{"formula": "gaseous CrO2H(NMe2)", "case": "name: (dimethylamido)hydridodioxochromium", "xc": "ωB97X-D3(BJ)", "zero-point energy [eV]": 2.672}
{"formula": "monoclinic hafnium dioxide", "case": "complex formed by O-site F and O-site S, charge 0, spin 1/2, on the O site with 3 Hf at a mean 2.08 Å and the O site with 3 Hf at a mean 2.08 Å, about C1 symmetry, nucleus: Hf with 5 O at 2.12 to 2.20 Å, 1 F at 2.30 Å and 1 S at 2.40 Å, with the most spin", "xc": "r2SCAN on HSE06 geometries", "remark": "hardly checked against measurements for such a metal; this charge is never the stable one; the orbital term is left out, and may be large; the isotropic part lacks core polarization", "isotropic hyperfine coupling constant of ¹⁷⁷Hf [MHz]": -36.4, "dipolar ¹⁷⁷Hf hyperfine coupling constant T (A∥ = a_iso + 2T) [MHz]": -4.79}
{"formula": "the reaction 5 Mo((CH3)3CN)2(N(CH3)2)2(g) + 3 SiHCl3(g) → Mo5Si3(s) + 15/2 CH3C(CH2)CH3(g) + 10 CH3NCH2(g) + 10 HCN(g) + 12 H2(g) + 9 HCl(g)", "xc": "ωB97M-V with measured sublimation enthalpies and rev-vdW-DF2's formation energy of the solid", "remark": "this method missed its lab check", "reaction enthalpy at 298 K [eV]": 26.67}
{"formula": "CoAl (cobalt aluminide)", "sg": "Pm-3m", "case": "biaxial tension, ε_xx = ε_yy, σ_zz = 0, z ⊥ (100)", "xc": "r²SCAN", "M_biaxial (small-strain limit) [GPa]": 383}
{"formula": "α-quartz silicon dioxide", "sg": "P3_221", "case": "complex formed by Si-site Hf and Si-site Sn, charge -1, spin 1/2, about C1 symmetry, nucleus: O with 1 Si at 1.59 Å and 1 Sn at 2.06 Å, 2.06 Å from the atom with the most spin", "xc": "DD-PBE0 on HSE06 geometries", "remark": "a lower, rearranged state exists", "¹⁷O Fermi contact term [MHz]": -103, "¹⁷O dipolar hyperfine coupling T (A∥ = a_iso + 2T) [MHz]": -29.2, "C_Q(¹⁷O) [MHz]": 4.09, "site spin magnetisation (Voronoi-cell integration) [electrons]": 0.171}
{"formula": "reaction Ti(N(CH3)2)3(Cp)* + H* → Ti(N(CH3)2)3* + CpH* on Si-terminated TiSi(210) (axes b < c < a)", "xc": "RPBE//rev-vdW-DF2", "remark": "the path may rise further; a lower path, on which other bonds change too, may exist; an H atom lies under the surface at this top, so a lower path may exist; only an estimate, as no saddle converged", "E_a relative to separately adsorbed reactants [eV]": 0.80}
{"formula": "Al3Sc (scandium trialuminide)", "sg": "Pm-3m", "case": "randomly distributed substitutional Mg on Al sites, c = 2.9/100 per lattice site, or 4% relative to Al sites only", "xc": "PBEsol", "shortest Mg–Mg distance [angstrom]": 2.91, "d_min(Mg–Sc) [angstrom]": 2.91, "d_min(Mg–Al) [angstrom]": 2.87, "shortest Sc–Sc distance [angstrom]": 3.99, "d_min(Sc–Al) [angstrom]": 2.83, "shortest Al–Al distance [angstrom]": 2.84}
{"formula": "gas-phase reaction between SiHCl3 and SiHCl yielding the insertion product SiH2ClSiCl3", "xc": "ωB97X-D3(BJ)", "reaction entropy ΔS_r (298 K, 1 bar) [J/(mol K)]": -160.0, "ZPE correction to ΔH_rxn [kJ/mol]": 8.6}
{"formula": "amorphous In-Zn-O with In:Zn = 1:2", "case": "O atom (bonded to 2 In and 2 Zn at 1.97 to 2.28 Å), non-defective cell, melt-quench realization 5", "xc": "r²SCAN", "remark": "such values missed their lab check; a learned potential made the glass", "¹⁷O quadrupolar coupling constant C_Q [MHz]": -3.24, "electric field gradient asymmetry parameter": 0.64}
{"formula": "the product complex of the gas-phase abstraction TaBr5 + GeH3 → TaBr4 + GeH3Br", "case": "doublet", "xc": "r2SCAN-D4//ωB97X-D3(BJ)", "remark": "not checked against measurements; strong spin-orbit coupling is left out", "ΔH_298 with respect to the isolated reactants [kJ/mol]": -76.9}
{"formula": "Zn on Ni's site in amorphous Ni55W45", "case": "mean over sites", "xc": "r²SCAN", "remark": "a learned potential made the glass", "net Bader charge of Zn [e]": -0.02, "volume of the Bader basin of Zn [Å³]": 11.3, "magnetic moment of Zn [μB]": 0, "nearest-neighbour distance from Zn [angstrom]": 2.35}
{"formula": "amorphous In-Ga-O with In:Ga = 2:1", "case": "Ga atom (bonded to 4 O; 3.48 Å from the defect) at an O vacancy (charge 0; the missing O was bonded to 4 In; nearest metals In at 1.7 Å, In at 1.9 Å, In at 2.3 Å, In at 2.4 Å and Ga at 3.5 Å)", "xc": "r²SCAN", "remark": "such values missed their lab check; a learned potential made the glass; it may ionize in a larger cell; the sign means little, as η is near 1", "⁷¹Ga quadrupolar coupling constant C_Q [MHz]": -19.1, "electric field gradient asymmetry parameter": 0.95}
{"formula": "wurtzite AlN with Zn on 16.7% of the cation sites and Ti on 16.7% of the cation sites", "case": "(0001) film at +3% biaxial strain, one quasi-random Al32Zn8Ti8N48 cell, lowest unconstrained path found for polarization reversal in 48 formula units", "xc": "HSE06 on r2SCAN+rVV10 geometries", "remark": "not checked against measurements", "barrier height for polarization switching [meV per formula unit]": 65.0}
{"formula": "gas-phase ligand exchange Ni(acac)2 + AlH(CH3)2 → NiH(acac) + Al(acac)(CH3)2", "case": "acac: acetylacetonate", "xc": "PBE0-D3(BJ)//ωB97X-D3(BJ)", "remark": "not checked against measurements; a ground state's spin is unsure", "relative enthalpy of the triplet transition state for step 2 of 2 at 298 K (separated reactants = 0) [kJ/mol]": -116.8}
{"formula": "bromine-modified germanium (100) (starting surface: clean, p(2×2) asymmetric dimers, amount added: 4.7 atoms/nm²)", "case": "recoil ejection of Br from the surface, PKA: outermost Br with 1 Br–Ge bond to the surface, direction: outward normal, cell: 1.28 nm², temperature: 0 K", "xc": "r2SCAN molecular dynamics", "remark": "this method missed its lab check on differences between elements' cohesive energies", "threshold recoil energy [eV]": 3.59, "recoil threshold energy normalised by the frozen-atom removal energy": 1.17}
{"formula": "a-InGaZnO (In:Ga:Zn = 2:3:1)", "case": "O atom (bonded to 1 In, 2 Ga and 1 Zn at 1.99 to 2.18 Å), non-defective cell, melt-quench realization 7", "xc": "r²SCAN", "remark": "such values missed their lab check; a learned potential made the glass", "¹⁷O quadrupolar coupling constant C_Q [MHz]": 3.53, "electric field gradient asymmetry parameter": 0.69}